Cs2SrCdCl6 in #225, neutral vacant Cl site, 30-site supercell
functional: mBEEF
net spin magnetization integrated over the cell: 1.001 Bohr magnetons
largest single-site spin moment (m_max): 0.266 Bohr magnetons

MnHfAs2O8 in #119, neutral vacant As site (site 1 of 2), 36-site supercell
functional: PBEsol
remark: not the ground state
net spin magnetization integrated over the cell: 10 Bohr magnetons
largest single-site spin moment (m_max): 3.982 Bohr magnetons

AlNbO4 in P2/c, neutral Al vacancy, 48-atom cell
functional: r²SCAN
net spin magnetization integrated over the cell: 3 Bohr magnetons
largest single-site spin moment (m_max): 0.602 Bohr magnetons

Cs2Pt3Se4 in #69, Br-on-Se substitution, 1-in-16 replacement
functional: r²SCAN
net spin magnetization integrated over the cell: 1 Bohr magnetons
largest single-site spin moment (m_max): 0.198 Bohr magnetons

SrCa3O4 in #221, Bi-on-Sr substitution, 1-in-4 replacement
functional: PBEsol
remark: doubtful: the moment doesn't fit the electron count, so bands are partly filled on this k-mesh
net spin magnetization integrated over the cell: 0.776 Bohr magnetons
largest single-site spin moment (m_max): 0.025 Bohr magnetons

NaMgCuF6 in #149, neutral Cu self-interstitial, 27-site supercell
functional: PBEsol+U+D3(BJ)
remark: doubtful
net spin magnetization integrated over the cell: 1 Bohr magnetons
largest single-site spin moment (m_max): 1.013 Bohr magnetons

In5GaP4Sb2 in #156, neutral vacant In site (site 5 of 5), 36-site supercell
functional: HSEsol
remark: doubtful
net spin magnetization integrated over the cell: 0.500 Bohr magnetons
largest single-site spin moment (m_max): 0.103 Bohr magnetons

MgNbRuAl in #216, neutral Al on the Nb site, 32-site supercell
functional: SCAN
remark: doubtful: the moment doesn't fit the electron count, so bands are partly filled on this k-mesh
net spin magnetization integrated over the cell: 0.655 Bohr magnetons
largest single-site spin moment (m_max): 0.055 Bohr magnetons

LaHCl2 in #160, neutral La self-interstitial, 28-site supercell
functional: mTASK
net spin magnetization integrated over the cell: 3.005 Bohr magnetons
largest single-site spin moment (m_max): 0.766 Bohr magnetons

SrGe2O5 in #15, Ga-on-Ge substitution (6-fold site), 1-in-8 replacement
functional: r2SCAN+D3(BJ)
net spin magnetization integrated over the cell: 1 Bohr magnetons
largest single-site spin moment (m_max): 0.291 Bohr magnetons

rhombohedral perovskite BiAlO3, Ti-on-Bi substitution, 1-in-8 replacement
functional: TASK
net spin magnetization integrated over the cell: 1 Bohr magnetons
largest single-site spin moment (m_max): 0.933 Bohr magnetons

stannite copper cadmium tin sulphide, Ge-on-S substitution, 1-in-16 replacement
functional: r2SCAN+D3(BJ)-ATM
remark: doubtful: the moment doesn't fit the electron count, so bands are partly filled on this k-mesh
net spin magnetization integrated over the cell: 0.667 Bohr magnetons
largest single-site spin moment (m_max): 0.124 Bohr magnetons

K4AuCl3 in #221, Se-on-Cl substitution, 1-in-12 replacement
functional: LDA
net spin magnetization integrated over the cell: 1 Bohr magnetons
largest single-site spin moment (m_max): 0.765 Bohr magnetons

monoclinic zinc tungsten oxide, Br-on-O substitution (3-fold site), 1-in-16 replacement
functional: r²SCAN
net spin magnetization integrated over the cell: 1 Bohr magnetons
largest single-site spin moment (m_max): 0.401 Bohr magnetons

CdCrF6 in R-3, Ga substituting for Cd, 1 in 4
functional: r2SCAN+rVV10
net spin magnetization integrated over the cell: 9 Bohr magnetons
largest single-site spin moment (m_max): 2.003 Bohr magnetons

Ba2SrCl6 in P-62m, S substituting for Cl (12-fold site), 8.33% S
functional: BLYP+D3
net spin magnetization integrated over the cell: 1 Bohr magnetons
largest single-site spin moment (m_max): 0.748 Bohr magnetons